HF₂⁻-mediated Si–N bond breaking in the Si(NHSiH₃)₂(OH)-NHSiH₃ cluster model of silicon nitride in water, explicit solvation by 3 further H2O, 1 mol dm⁻³ etchant, by an associative mechanism
functional: DLPNO-CCSD(T)/CBS//B3LYP-D4 plus ωB97M-V/SMD solvation
remark: this method missed its lab check
relative Gibbs energy of the pre-reactive complex (25 °C, separated reactants as zero): 19.5 kJ/mol
ΔG of TS1 for Si-F bond formation at 25 °C with respect to the separate reactants: 60.8 kJ/mol
relative Gibbs energy of intermediate 1 (adduct, 25 °C, separated reactants = 0): 28.1 kJ/mol
Gibbs energy ΔG at 25 °C of transition state 2 (2 hydrogen transfers) referenced to infinitely separated reactants: 53.7 kJ/mol
ΔG(IM2) relative to isolated reactants (adduct, T = 25 °C): -2.9 kJ/mol
TS3 free energy vs. free reactants (Si-N bond rupture, 25 °C): 7.4 kJ/mol

aqueous cleavage of the Si-O bond of Si(CH3)(OH)2-OSiH3 (a cluster model of a low-k organosilicate) by HO2⁻ (keeping its O-O bond), explicit solvation by 3 further H2O, 1 mol dm⁻³ etchant, by an associative mechanism
functional: PBE0-D3(BJ)/SMD//B3LYP-D4
remark: this method missed its lab check
relative Gibbs energy of the pre-reactive complex (25 °C, separated reactants as zero): -13.6 kJ/mol
ΔG of TS1 for Si-O bond formation at 25 °C with respect to the separate reactants: 34.8 kJ/mol
Gibbs energy of the addition intermediate at 25 °C measured from the isolated reactants: 25.1 kJ/mol
free energy of the second transition state (Si–O bond breaking) relative to the isolated reactants at 25 °C: 54.1 kJ/mol
Gibbs free energy of the product complex relative to the separated reactants at 25 °C: 1.3 kJ/mol

the aqueous cleavage of the Si-Si bond of Si(SiH3)2(OH)-SiH3 (a cluster model of silicon) by OH⁻ with N(CH3)4⁺, 3 further explicit waters, etchant at 1 mol/L, its parts already together, associative path
functional: ωB97M-V/C-PCM//B3LYP-D4
remark: this method missed its lab check
relative Gibbs energy of the pre-reactive complex (25 °C, separated reactants as zero): -27.5 kJ/mol
ΔG of TS1 for Si-O bond formation at 25 °C with respect to the separate reactants: 20.4 kJ/mol
relative Gibbs energy of intermediate 1 (adduct, 25 °C, separated reactants = 0): -6.8 kJ/mol
Gibbs free energy of TS2 (Si–Si bond cleavage) relative to the separated reactants at 25 °C: -1.2 kJ/mol
second-intermediate free energy referenced to the free reactants (bond broken, entering group bonded to the centre, 25 °C): -25.6 kJ/mol
ΔG‡ for H transfer via TS3 measured from the separated reactants at 25 °C: -19.8 kJ/mol

GaN etching by aqueous HF₂⁻ plus NH₄⁺ (cluster Ga(OH)₂(H₂O)-NHGa(OH)₂(H₂O), Ga-N bond broken), route starting with metal binding of the new group, in 1 M pre-associated etchant with 3 extra explicit solvent waters
functional: ωB97M-V/SMD//B3LYP-D4
remark: this method missed its lab check; includes the metal's uptake of water; the metal may hold too few waters; forms with a further bridge, which can be much lower, were left out
relative Gibbs energy of the pre-reactive complex (25 °C, separated reactants as zero): -7.4 kJ/mol
ΔG of TS1 for Ga-F bond formation at 25 °C with respect to the separate reactants: 9.4 kJ/mol
Gibbs free energy of the first intermediate (bond intact, new non-water ligand on the metal) relative to the separated reactants at 25 °C: -20.8 kJ/mol
Gibbs energy at 25 °C of the second transition state, where the gallium–fluorine bond forms, referenced to infinitely separated reactants: 0.1 kJ/mol
free energy of intermediate 2, with the bond unbroken and a new non-aqua ligand on the metal centre, relative to the isolated reactants at 25 °C: -39.4 kJ/mol
TS3 free energy vs. free reactants (Ga-N bond rupture, 25 °C): 14.1 kJ/mol

aqueous cleavage of the B-N bond of B(OH)2-NHBH2 (a cluster model of boron nitride) by HF, explicit solvation by 3 further H2O, 1 mol dm⁻³ etchant, by an associative mechanism
functional: ωB97M-V/C-PCM//B3LYP-D4
remark: this method missed its lab check
relative Gibbs energy of the pre-reactive complex (25 °C, separated reactants as zero): 21.6 kJ/mol
Gibbs free energy of the first transition state (B-F bond formation and H transfer) relative to the separated reactants at 25 °C: 65.6 kJ/mol
relative Gibbs energy of intermediate 1 (adduct, 25 °C, separated reactants = 0): 43.8 kJ/mol
Gibbs energy ΔG of transition state 2 (transfer of hydrogen) relative to the infinitely separated reactants at 25 °C: 71.8 kJ/mol
ΔG(IM2) relative to isolated reactants (adduct, T = 25 °C): 43.1 kJ/mol
Gibbs free energy of the product complex relative to the separated reactants at 25 °C: -16.7 kJ/mol

scission of the Si–O bond in the borosilicate glass model cluster SiF₃-OB(OH)₂ by aqueous HF₂⁻, explicit solvation by 3 further H2O, 1 mol dm⁻³ etchant, by an associative mechanism
functional: PBE0-D3(BJ)/SMD//B3LYP-D4
remark: this method missed its lab check
relative Gibbs energy of the pre-reactive complex (25 °C, separated reactants as zero): 18.8 kJ/mol
relative Gibbs energy of intermediate 1 (adduct, 25 °C, separated reactants = 0): -27.4 kJ/mol
free energy of the second transition state (Si–O bond formation and hydrogen transfer) with respect to the isolated reactants at 25 °C: -2.4 kJ/mol
ΔG(IM2) relative to isolated reactants (adduct, T = 25 °C): -16.9 kJ/mol
ΔG‡ of TS3 (step with 2 H transfers) with respect to the separated reactants at 25 °C: -13.6 kJ/mol
Gibbs free energy change for forming the third intermediate (adduct) from the isolated reactants at 25 °C: -14.7 kJ/mol

aqueous cleavage of the Ge-Ge bond of GeH3-GeH3 (a cluster model of germanium) by HF, direct reaction in 1 M etchant without forming an adduct, 3 extra explicit solvent waters
functional: ωB97M-V/C-PCM//B3LYP-D4
remark: this method missed its lab check
relative Gibbs energy of the pre-reactive complex (25 °C, separated reactants as zero): 40.8 kJ/mol
Gibbs free energy of the transition state (Ge–F formation, Ge–Ge cleavage and 4 H transfers) relative to the separated reactants at 25 °C: 165.8 kJ/mol

aqueous oxidation of the Si-P bond of SiH2(OH)-PH2 (a cluster model of phosphorus-doped silicon) by H2O2, 3 extra explicit H2O, [etchant] = 1 M, multistep oxidation pathway
functional: r²SCAN-D4/SMD//B3LYP-D4
remark: this method missed its lab check
relative Gibbs energy of the pre-reactive complex (25 °C, separated reactants as zero): 19.8 kJ/mol
relative Gibbs energy of intermediate 1 (adduct, 25 °C, separated reactants = 0): 60.9 kJ/mol
Gibbs energy ΔG of transition state 2 (transfer of hydrogen) relative to the infinitely separated reactants at 25 °C: 69.3 kJ/mol
ΔG(IM2) relative to isolated reactants (adduct, T = 25 °C): 42.1 kJ/mol
Gibbs energy of the third transition state relative to the separated reactants (P-O forms, Si-P breaks, O-O breaks and 2 H transfers, 25 °C): 52.8 kJ/mol
Gibbs free energy of the product complex relative to the separated reactants at 25 °C: -404.2 kJ/mol

aqueous cleavage of the Si-O bond of Si(OSiH3)2(SiH3)-OSiH3 (a cluster model of silicon's native oxide) by F⁻, explicit solvation by 3 further H2O, 1 mol dm⁻³ etchant, by an associative mechanism
functional: ωB97M-V/C-PCM//B3LYP-D4
remark: this method missed its lab check
relative Gibbs energy of the pre-reactive complex (25 °C, separated reactants as zero): 48.4 kJ/mol
Gibbs energy of the addition intermediate at 25 °C measured from the isolated reactants: 24.5 kJ/mol
free energy of the second transition state (Si–O bond breaking) relative to the isolated reactants at 25 °C: 67.7 kJ/mol
Gibbs free energy of the product complex relative to the separated reactants at 25 °C: 30.8 kJ/mol

aqueous cleavage of the Si-Cl bond of Si(OSiH3)(OH)2-Cl (a cluster model of SiO2 with leftover Cl) by water (helped by HF), explicit solvation by 3 further H2O, 1 mol dm⁻³ etchant, by an associative mechanism
functional: PBE0-D3(BJ)/SMD//B3LYP-D4
remark: this method missed its lab check
relative Gibbs energy of the pre-reactive complex (25 °C, separated reactants as zero): 16.9 kJ/mol
Gibbs free energy of the first transition state (Si-O bond formation and H transfer) relative to the separated reactants at 25 °C: 50.4 kJ/mol
Gibbs energy of the addition intermediate at 25 °C measured from the isolated reactants: 31.5 kJ/mol
relative Gibbs energy of TS2 (Si-Cl cleavage and H transfer, 25 °C, separated reactants = 0): 33.0 kJ/mol
Gibbs free energy of the product complex relative to the separated reactants at 25 °C: -18.7 kJ/mol

the aqueous oxidation of the In-P bond of In(OH)2(H2O)-PH2 (a cluster model of InP) by Cl2, 3 further explicit waters, etchant at 1 mol/L, multistep oxidation
functional: ωB97M-V/SMD//B3LYP-D4
remark: this method missed its lab check; includes the metal's uptake of water; the metal may hold too few waters
relative Gibbs energy of the pre-reactive complex (25 °C, separated reactants as zero): 7.8 kJ/mol
Gibbs energy of the intermediate relative to the separated reactants (with the bond whole and no new group other than water on the metal after the oxidant has split, 25 °C): -235.5 kJ/mol
free energy of the second transition state (In–P bond breaking) relative to the isolated reactants at 25 °C: -231.8 kJ/mol
Gibbs free energy of the product complex relative to the separated reactants at 25 °C: -356.0 kJ/mol

NH₂O⁻-induced splitting of Si(OH)₃-OSiH₃ (SiO₂ model cluster) at its Si–O bond under aqueous conditions, explicit solvation by 3 further H2O, 1 mol dm⁻³ etchant, by an associative mechanism
functional: ωB97M-V/C-PCM//B3LYP-D4
remark: this method missed its lab check
relative Gibbs energy of the pre-reactive complex (25 °C, separated reactants as zero): -40.7 kJ/mol
ΔG of TS1 for Si-O bond formation at 25 °C with respect to the separate reactants: 3.8 kJ/mol
Gibbs energy of the addition intermediate at 25 °C measured from the isolated reactants: -10.0 kJ/mol
free energy of the second transition state (Si–O bond breaking) relative to the isolated reactants at 25 °C: 18.3 kJ/mol
Gibbs free energy of the product complex relative to the separated reactants at 25 °C: -21.6 kJ/mol